triclinic HfZrTiPd4As4 (P1), neutral zirconium self-interstitial (Zr(i)), 33 atoms/cell
functional: r²SCAN
maximum change in position of a host atom: 0.132 Å

monoclinic BaSr5O6 (C2/m), (010) surface plane, thickness t = 11.0 Å
functional: HSE
E_vac − E_VBM: 3.8 eV

tetragonal WPt9In2 (P4/mmm)
functional: r²SCAN
density of states N(E) averaged over approximately EF ± 0.4 eV: 0.486 states/eV per atom

NpOI (P4/nmm)
functional: r2SCAN+D3(BJ)
net magnetization: 1.3 μ_B/atom

BeHg3TeS3 (Amm2)
functional: mBEEF
V/N: 25 Å^3/atom

hexagonal La2LuScO6 (P-6m2), chlorine replacing oxygen (Cl(O)) (next to 3 Lu), substitution level 1/24
functional: DD-r2SCANH
remark: doubtful: the cell, or its vacuum, may be too small for this result
computed widest band gap in the vicinity of the Fermi level: 2.833 eV
computed electronic gap between occupied and empty levels: 2.833 eV

tetragonal Rh4CuAl5 (P4/mmm)
functional: N12
density of states N(E) averaged over approximately EF ± 0.4 eV: 0.270 states/eV per atom

tetragonal KNa2CrO4 (I-42m), (100) surface plane, thickness t = 5.7 Å
functional: r2SCAN+rVV10
net magnetization: 0.1 μ_B/atom

orthorhombic Ta5MoSi8 (Amm2)
functional: DFT-LDA
computed band-gap energy: 0.0 eV

rhombohedral Ga6NP4As (R3)
functional: HSE
formation enthalpy: -0.4 eV/atom

trigonal Co2NiGa3 (P-3m1), (10-10) surface plane, thickness t = 10.5 Å
functional: r²SCAN
net magnetization: 0.3 μ_B/atom

monoclinic VTeI (P21/m)
functional: DFT-LDA
net magnetization: 0.7 μ_B/atom

Y6PSe3S2 (C2/m)
functional: PET-OMat-S (machine-learned potential)
lowest Γ-point phonon frequency excluding acoustic modes (imaginary reported as negative): 90.92 1/cm

Zr2ZnSi (C2), Mo substituting for Zr (next to 3 Si and 4 Zn), 1 in 14
functional: HSE
density of states N(E) averaged over approximately EF ± 0.4 eV: 0.452 states/eV per atom

Mg3Ga (Cmcm)
functional: HSE
remark: doubtful: it includes the strain energy of another functional's geometry
formation enthalpy: -0.1 eV/atom

monoclinic Sn3Ge3Se3STe2 (Cm)
functional: AM05
remark: doubtful: it includes the strain energy of another functional's geometry
formation enthalpy: -0.3 eV/atom

Ti3MoPt (Cmcm), (001) surface, 4.4 Å film
functional: SevenNet-0 (machine-learned potential)
surface energy γ: 1.7 J m-2

Na6OTe2 (P-3m1), (10-10) surface, 5.9 Å film
functional: HSE
computed smallest direct gap: 1.567 eV

tetragonal HfFe4Al8 (I4/mmm), lead replacing aluminum (Pb(Al)) (12-fold site), substitution level 1/32
functional: GGA-PBEsol
density of states N(E) averaged over approximately EF ± 0.4 eV: 0.535 states/eV per atom
DOS spin polarization near EF: -19.14 %
total spin moment ms of the cell: 18.31 μB
maximum atom-resolved spin moment: 1.318 μB

trigonal Ti6ZnAs2 (P31m), neutral arsenic vacancy (V(As)), pure-element reservoirs, 54-atom supercell
functional: DFT-LDA
remark: doubtful: it includes the strain energy of another functional's geometry
ΔEf: 4.7 eV

monoclinic CoPdNi2 (Cm), neutral nickel antisite on the cobalt site (Ni(Co)), 36 atoms/cell
functional: r²SCAN
density of states N(E) averaged over approximately EF ± 0.4 eV: 1.084 states/eV per atom
DOS spin polarization near EF: -68.28 %
total spin moment ms of the cell: 32.27 μB
maximum atom-resolved spin moment: 2.098 μB

trigonal CaCu2S2 (P-3m1), (11-20) surface plane, thickness t = 7.7 Å
functional: r2SCAN+D4
E_vac − E_VBM: 4.0 eV

hexagonal Sc2NS (P63/mmc), neutral nitrogen vacancy (V(N)), 32 atoms/cell
functional: optB88-vdW
density of states N(E) averaged over approximately EF ± 0.4 eV: 0.417 states/eV per atom

tetragonal HfTi3Pt18In2 (I4mm)
functional: PET-OMAD-S (machine-learned potential)
formation enthalpy: -0.8 eV/atom